{"formula": "the gas-phase dissociative ionization e⁻ + InH2Me → InH2 + CH3⁺ + 2 e⁻", "xc": "CCSD(T)//ωB97X-D3(BJ)", "remark": "not checked against measurements", "0 K thermochemical threshold energy [eV]": 12.54}
{"formula": "the gas-phase dissociative ionization e⁻ + CFBrI2 → CFI2 + Br⁺ + 2 e⁻", "xc": "CCSD(T)//ωB97X-D3(BJ)", "0 K thermochemical threshold energy [eV]": 14.10}
{"formula": "electron-impact ion-pair formation from gas-phase TiCl₂I giving TiClI⁺ and Cl⁻", "xc": "PBE0-D3(BJ)//ωB97X-D3(BJ)", "remark": "not checked against measurements", "0 K thermochemical threshold energy [eV]": 8.81}
{"formula": "gas-phase dissociative ionization e⁻ + ZrCl3(OEt) → ZrCl2(OEt) + Cl⁺ + 2 e⁻", "xc": "r²SCAN-D4//ωB97X-D3(BJ)", "remark": "not checked against measurements", "0 K thermochemical threshold energy [eV]": 18.06}